Computed values

Formula  Symmetry  Theory  Result
BiTcO4F  C2/m  r²SCAN  number of electrons in occupied 2p states per O atom 4.8; occupied O 2p band centre relative to the VBM -4.50 eV; number of electrons in occupied 2p states per F atom 5.6; occupied F 2p band centre relative to the VBM -4.77 eV
monoclinic AuPd5Mn4  C2/m, monoclinic  r²SCAN  number of electrons in occupied 3d states per Mn atom 5.4; occupied Mn 3d band centre relative to EF -3.40 eV; number of electrons in occupied 4d states per Pd atom 9.4; occupied Pd 4d band centre relative to EF -3.04 eV; number of electrons in occupied 5d states per Au atom 9.7; occupied Au 5d band centre relative to EF -5.06 eV
cubic SnPdRhSc  F-43m, cubic  r²SCAN  number of electrons in occupied 3d states per Sc atom 1.8; occupied Sc 3d band centre relative to EF -2.71 eV; number of electrons in occupied 4d states per Rh atom 8.5; occupied Rh 4d band centre relative to EF -2.52 eV; number of electrons in occupied 4d states per Pd atom 9.3; occupied Pd 4d band centre relative to EF -3.69 eV
CeAg2In  Fm-3m  r²SCAN  number of electrons in occupied 5s states per In atom 1.3; occupied In 5s band centre relative to EF -5.54 eV; number of electrons in occupied 5p states per In atom 2.5; occupied In 5p band centre relative to EF -1.94 eV
orthorhombic C4H5N3O5  Cmc2_1, orthorhombic  r2SCAN+rVV10  number of electrons in occupied 2p states per N atom 3.5; occupied N 2p band centre relative to the VBM -5.43 eV
tetragonal NbRu2Ge  I4/mmm, tetragonal  r²SCAN  number of electrons in occupied 4p states per Ge atom 2.8; occupied Ge 4p band centre relative to EF -4.75 eV
tetragonal AgPd2Ca  P4/mmm, tetragonal  r²SCAN  number of electrons in occupied 4d states per Pd atom 9.6; occupied Pd 4d band centre relative to EF -2.36 eV; number of electrons in occupied 4d states per Ag atom 9.9; occupied Ag 4d band centre relative to EF -4.73 eV
orthorhombic CrErB4  Pbam, orthorhombic  r²SCAN  number of electrons in occupied 5d states per Er atom 2.1; occupied Er 5d band centre relative to EF -4.15 eV; number of electrons in occupied 3d states per Cr atom 4.9; occupied Cr 3d band centre relative to EF -2.64 eV; number of electrons in occupied 2p states per B atom 2.5; occupied B 2p band centre relative to EF -4.49 eV
monoclinic Sn2ZnAu8  C2/m, monoclinic  r²SCAN  number of electrons in occupied 5d states per Au atom 9.7; occupied Au 5d band centre relative to EF -4.62 eV; number of electrons in occupied 3d states per Zn atom 10; occupied Zn 3d band centre relative to EF -7.75 eV; number of electrons in occupied 5s states per Sn atom 1.7; occupied Sn 5s band centre relative to EF -7.12 eV
orthorhombic GaInBa3Ge2  Imm2, orthorhombic  r²SCAN  number of electrons in occupied 4s states per Ga atom 1.2; occupied Ga 4s band centre relative to EF -6.38 eV; number of electrons in occupied 4p states per Ga atom 2.6; occupied Ga 4p band centre relative to EF -2.51 eV; number of electrons in occupied 4s states per Ge atom 1.5; occupied Ge 4s band centre relative to EF -7.97 eV
NaAcCr2O8  I-4m2  r²SCAN  number of electrons in occupied 2p states per O atom 4.7; occupied O 2p band centre relative to the VBM -1.84 eV
orthorhombic C8H7ClO  P2_12_12_1, orthorhombic  r2SCAN+rVV10  number of electrons in occupied 2p states per C atom 2.8; occupied C 2p band centre relative to the VBM -4.59 eV; number of electrons in occupied 1s states per H atom 0.7; occupied H 1s band centre relative to the VBM -5.16 eV; number of electrons in occupied 2p states per O atom 4.6; occupied O 2p band centre relative to the VBM -2.98 eV
orthorhombic SnIn2O5  Cmcm, orthorhombic  r²SCAN  number of electrons in occupied 5s states per Sn atom 0.6; occupied Sn 5s band centre relative to the VBM -6.04 eV; number of electrons in occupied 5p states per Sn atom 0.9; occupied Sn 5p band centre relative to the VBM -3.29 eV; number of electrons in occupied 5s states per In atom 0.6; occupied In 5s band centre relative to the VBM -4.57 eV
Cu2ZrSe2S  C2/m  r²SCAN  number of electrons in occupied 3d states per Cu atom 9.7; occupied Cu 3d band centre relative to the VBM -2.34 eV; number of electrons in occupied 4d states per Zr atom 2.8; number of electrons in occupied 4p states per Se atom 4.7; occupied Se 4p band centre relative to the VBM -3.39 eV; number of electrons in occupied 3p states per S atom 4.7
monoclinic NpTl3Sb2Te6  C2/m, monoclinic  r2SCAN+rVV10  number of electrons in occupied 6s states per Tl atom 1.9; occupied Tl 6s band centre relative to the VBM -5.11 eV; number of electrons in occupied 6p states per Tl atom 1.1; number of electrons in occupied 6d states per Np atom 2.0; number of electrons in occupied 5f states per Np atom 4.2; occupied Np 5f band centre relative to the VBM -0.68 eV
cubic RuCrNbTa  F-43m, cubic  r²SCAN  number of electrons in occupied 5d states per Ta atom 3.8; occupied Ta 5d band centre relative to EF -2.96 eV; number of electrons in occupied 4d states per Nb atom 4.1; occupied Nb 4d band centre relative to EF -2.99 eV; number of electrons in occupied 3d states per Cr atom 5.3; occupied Cr 3d band centre relative to EF -1.68 eV
rhombohedral GaZn6Ag  R-3, rhombohedral  r²SCAN  number of electrons in occupied 4p states per Ga atom 3.4; occupied Ga 4p band centre relative to EF -4.15 eV
tetragonal Au2Pd5Mg  I4/mmm, tetragonal  r²SCAN  number of electrons in occupied 4d states per Pd atom 9.4; occupied Pd 4d band centre relative to EF -2.33 eV; number of electrons in occupied 5d states per Au atom 9.7; occupied Au 5d band centre relative to EF -4.31 eV
orthorhombic Ni2SrSi2  Fddd, orthorhombic  r²SCAN  number of electrons in occupied 3d states per Ni atom 8.9; occupied Ni 3d band centre relative to EF -2.50 eV; number of electrons in occupied 3p states per Si atom 3.2; occupied Si 3p band centre relative to EF -3.23 eV
ZrAu2Al2  P4/nmm  r²SCAN  number of electrons in occupied 4d states per Zr atom 3.0; occupied Zr 4d band centre relative to EF -1.79 eV; number of electrons in occupied 5d states per Au atom 9.6; occupied Au 5d band centre relative to EF -5.80 eV; number of electrons in occupied 3p states per Al atom 2.5; occupied Al 3p band centre relative to EF -3.66 eV
cubic AlRuCoSc  F-43m, cubic  r²SCAN  number of electrons in occupied 3d states per Sc atom 1.9; occupied Sc 3d band centre relative to EF -2.15 eV; number of electrons in occupied 3d states per Co atom 7.9; occupied Co 3d band centre relative to EF -1.42 eV; number of electrons in occupied 4d states per Ru atom 7.6; occupied Ru 4d band centre relative to EF -1.90 eV
hexagonal SnNi2Mg  P6_3/mmc, hexagonal  r²SCAN  number of electrons in occupied 3d states per Ni atom 9.0; occupied Ni 3d band centre relative to EF -1.69 eV; number of electrons in occupied 5s states per Sn atom 1.5; occupied Sn 5s band centre relative to EF -8.19 eV; number of electrons in occupied 5p states per Sn atom 3.5; occupied Sn 5p band centre relative to EF -3.61 eV
KTlIrF6  P-31c  r²SCAN  number of electrons in occupied 5d states per Ir atom 6.4; occupied Ir 5d band centre relative to the VBM -3.24 eV; number of electrons in occupied 2p states per F atom 5.6; occupied F 2p band centre relative to the VBM -4.55 eV
orthorhombic AgErBaSe3  Cmcm, orthorhombic  r2SCAN+rVV10  number of electrons in occupied 4d states per Ag atom 9.8; occupied Ag 4d band centre relative to the VBM -4.06 eV; number of electrons in occupied 5p states per Ba atom 6.0; occupied Ba 5p band centre relative to the VBM -12.93 eV; number of electrons in occupied 5d states per Er atom 1.9; number of electrons in occupied 4p states per Se atom 5.0